Pd14ZnAl in P4/mmm, No. 123 by DFT (r2SCAN) -> avg. Bader vol. (Pd) 15.5 Å³, avg. Bader vol. (Zn) 10.9 Å³, avg. Bader vol. (Al) 6.7 Å³
Sc5Co2AgIn2 in P4/mbm by DFT (r2SCAN) -> elastic constant C11 106 GPa, elastic constant C12 68.2 GPa, elastic constant C13 66.1 GPa, elastic constant C33 135 GPa, elastic constant C44 48.0 GPa, elastic constant C66 31.6 GPa
Sr2Au3Zn4Ga in P-4m2 by DFT (r2SCAN) -> R(450 nm) 71 %, R(550 nm) 71 %, R(633 nm) 71 %, R(650 nm) 72 %
NiTi3Te6 in R-3, No. 148 by DFT (r2SCAN) -> Ni 3d orbital occupancy per atom 8.9, DOS-weighted average of E − EF over occupied Ni 3d states -2.07 eV, Ti 3d orbital occupancy per atom 2.9, DOS-weighted average of E − EF over occupied Ti 3d states -2.29 eV, Te 5s orbital occupancy per atom 1.8, DOS-weighted average of E − EF over occupied Te 5s states -11.63 eV